{"compound": "hexagonal TaSi2 (tantalum disilicide)", "space_group": "No. 180", "system": "S in an interstitial position (S_i), S kicks out one Si and occupies its site, H2S and H2 partial pressures of 1 bar each, neglecting compound formation", "method": "RPBE on rescaled r2SCAN geometries", "remark": "not checked against measurements", "base-10 logarithm of the solid solubility of sulfur at 100 °C in atoms per matrix atom": -75.8, "base-10 logarithm of the solid solubility of sulfur at 400 °C in atoms per matrix atom": -43.1, "base-10 logarithm of the solid solubility of sulfur at 800 °C in atoms per matrix atom": -27.7}
{"compound": "Ni", "space_group": "Fm-3m", "system": "interstitial S, ferromagnetic, under 1 bar each of H2S and H2, if no compound forms", "method": "RPBE", "remark": "not checked against measurements", "base-10 logarithm of the solid solubility of sulfur at 100 °C in atoms per matrix atom": -32.2, "base-10 logarithm of the solid solubility of sulfur at 400 °C in atoms per matrix atom": -19.1, "base-10 logarithm of the solid solubility of sulfur at 800 °C in atoms per matrix atom": -13.0}
{"compound": "hexagonal TaN (tantalum nitride)", "space_group": "No. 187", "system": "S in an interstitial position (S_i), S pushes one N aside and takes its lattice position, S2 atmosphere at 1 bar, barring compound formation", "method": "PBEsol on rescaled r2SCAN geometries", "remark": "not checked against measurements; the small cell strains the interstitial, raising its energy", "base-10 logarithm of the solid solubility of sulfur at 100 °C in atoms per matrix atom": -84.7, "base-10 logarithm of the solid solubility of sulfur at 400 °C in atoms per matrix atom": -49.2, "base-10 logarithm of the solid solubility of sulfur at 800 °C in atoms per matrix atom": -32.7}
{"compound": "WC", "space_group": "P-6m2", "system": "interstitial S, S takes a site of C and pushes that atom out, under 1 bar each of H2S and H2, if no compound forms", "method": "RPBE on rescaled r2SCAN geometries", "remark": "not checked against measurements", "base-10 logarithm of the solid solubility of sulfur at 100 °C in atoms per matrix atom": -86.4, "base-10 logarithm of the solid solubility of sulfur at 400 °C in atoms per matrix atom": -49.0, "base-10 logarithm of the solid solubility of sulfur at 800 °C in atoms per matrix atom": -31.6}